First-principles data

We ran rev-vdW-DF2//r2SCAN+rVV10 on WCl5 adsorbed on a free monolayer of MoS2 (coverage 0.72 per nm², intact) (remark: not checked against measurements) and found that its adsorption energy E<sub>ads</sub> (negative = exothermic) is -0.45 eV.